Simulation summary

Formula; Space group; Case; Theory; Remark; Result
Cu6As4S9; P1; antisite arsenic on the copper sublattice, Wyckoff position 1a at (0.13, 0.05, 0.4), chemical potentials most favourable to the defect; r2SCAN with HSE06 band edges; further charges may be stable; formation energy with Fermi level in mid gap 2.32 eV
Sr2SnO4 (strontium orthostannate); Cmce; missing strontium atom; r2SCAN with HSE06 band edges; -; "unpaired electrons (charge +1) 1; unpaired electrons (charge 0) 0.00; unpaired electrons (charge -1) 1; unpaired electrons (charge -2) 0.00"
SnAlRu2(100); Fm-3m; outermost layer a half-occupied layer of Ru, subsurface AlSn; r2SCAN; -; work function 3.97 eV
Cu2TeS3; Cc; (110) surface, ending in Te over S and Cu, from the bulk band edges; HSE06; -; ionization energy 5.52 eV
MoZr5(001); C2/m; outermost layer a half-occupied layer of Zr, subsurface Zr and Zr; r2SCAN; -; work function 3.43 eV
CrRh3; Pm-3m; (111) surface, ending in CrRh3 over CrRh3; r2SCAN; -; moment within spheres of topmost atoms (Cr) 3.29 μB
GeSiTe3; P-31m; -; r2SCAN+rVV10; -; volume 29.0 Å³/atom
Sr2CuO3 (distrontium cuprate); Immm; (101) facet, outermost layer Sr, subsurface O, from the bulk band edges; r2SCAN; The ionisation energy lies outside the usual range, so it may be wrong; electron affinity 0.54 eV
TlFe2Se2; Cmcm; (010) surface, ending in Tl over Se, from the bulk band edges; HSE06; -; ionization energy 3.60 eV
Cd5OS4; I-4m2; indium at the cadmium position, 4e site, x = 0, y = 0, z = 0.22, in the growth limit that most favours the defect; r2SCAN with HSE06 band edges; -; formation energy with Fermi level in mid gap -0.21 eV
AlZn2CuS4; I-42m; nitrogen at the sulfur position; HSE06; further charges may be stable; "transition level above valence band (0/-1) 0.63 eV; transition level below conduction band (0/-1) 2.45 eV"
IrZr3S(130); Cmcm; outermost layer ZrIr, subsurface 2 Zr; r2SCAN; -; tensile surface stress averaged over directions 2.2 N/m
CdMg2S3; Fdd2; magnesium vacancy diffusion, ion charge: 2, path: the easiest; HSE06 on a learned potential's paths; -; migration barrier 0.84 eV
LaFe3(BO3)4; R32; (10-11) surface, ending in O over O and B, from the bulk band edges; HSE06; -; ionization energy 7.52 eV
PtLa2BaO5; P4/mbm; missing barium atom, at the allowed chemical potentials that minimize its formation energy; r2SCAN with HSE06 band edges; further charges may be stable; "formation energy with Fermi level at valence band top (charge -1) 2.66 eV; formation energy with Fermi level at valence band top (charge -2) 3.33 eV"
cassiterite (tin dioxide); -; defect pair of gallium at the tin position and fluorine at the oxygen position; HSE06; -; "binding energy (positive if they attract) (F_O(+1) + Ga_Sn(0) → F_O–Ga_Sn(+1)) 0.49 eV; binding energy (positive if they attract) (F_O(+1) + Ga_Sn(-1) → F_O–Ga_Sn(0)) 0.79 eV"
Mg6SeS5; C2/m; Cr on Mg's site, site 4i at 0.26 0 0.75, in the growth that favours it most; r2SCAN with HSE06 band edges; -; "formation energy with Fermi level at valence band top (charge +2) -1.21 eV; formation energy with Fermi level at valence band top (charge +1) -1.50 eV; formation energy with Fermi level at valence band top (charge 0) 0.43 eV; formation energy with Fermi level at valence band top (charge -1) 3.49 eV"
antiperovskite BiMg3N; -; carbon at the bismuth position; HSE06; -; "transition level above valence band (+1/0) 0.16 eV; transition level below conduction band (+1/0) 1.10 eV; transition level above valence band (0/-1) 0.40 eV; transition level below conduction band (0/-1) 0.86 eV"
Ni2La2O5(001); C2/c; outermost layer a half-occupied layer of O, subsurface a half-occupied layer of O and 2 Ni, from the bulk band edges; r2SCAN+U; -; electron affinity 2.79 eV
Cs2CrCl4; I4/mmm; (001) surface, ending in CsCl over CrCl2; r2SCAN+rVV10; -; work function 2.54 eV
Cu2Si0.75Ge0.25Se3; Cc; substitutionally disordered alloy; r2SCAN; -; "mixing energy 0.3 meV/atom; interaction parameter 0.010 eV per shared site; density 5.34 g/cm³; volume above Vegard's law 0.0 %"
Sr2MnTe2F2; P-4m2; (201) surface, ending in Mn over Te, Sr, half a plane of F and Te, from the bulk band edges; HSE06; -; electron affinity 1.82 eV
ordered ZnSe0.75S0.25(110); P-43m; outermost layer Zn2SeS, subsurface Zn2Se2, from the bulk band edges; r2SCAN; -; ionization energy 5.98 eV
SrLiP(0001); P63/mmc; outermost layer a half-occupied layer of Sr, subsurface LiP; r2SCAN; The ionisation energy lies outside the usual range, so it may be wrong; surface energy 0.92 J/m2
AgAuF4 (silver tetrafluoroaurate); I4/mcm; (001) facet, outermost layer a half-occupied layer of Ag, subsurface 2 F, from the bulk band edges; r2SCAN; -; ionization energy 5.86 eV
Al3Pt2; P-3m1; neutral missing platinum atom, at the Pt-rich extreme; r2SCAN; -; formation energy 3.35 eV
SnAg2Se2S; Cmc21; fluorine at the selenium position, at the allowed chemical potentials that minimize its formation energy; r2SCAN+rVV10 with HSE06 band edges; -; "formation energy with Fermi level at valence band top (charge +1) 0.58 eV; formation energy with Fermi level at valence band top (charge -1) 1.84 eV"
AgKO; I4/mmm; potassium self-interstitial; r2SCAN with HSE06 band edges; -; "transition level above valence band (+1/0) 2.93 eV; transition level below conduction band (+1/0) 0.00 eV"
BaMn2F6; P-31m; (10-10) surface, ending in 2 F over Mn; r2SCAN+U; -; tensile surface stress averaged over directions 0.2 N/m
V2SnBr6; C2/m; -; r2SCAN+U+rVV10; -; volume 28.7 Å³/atom
FeInB2O6(01-12); R-3; outermost layer a half-occupied layer of O, subsurface a half-occupied layer of B2O2, a half-occupied layer of O and FeIn; r2SCAN+U; -; surface energy 1.06 J/m2
CrB-type vanadium monoboride(010); -; outermost layer V, subsurface B; r2SCAN; -; tensile surface stress averaged over directions 2.5 N/m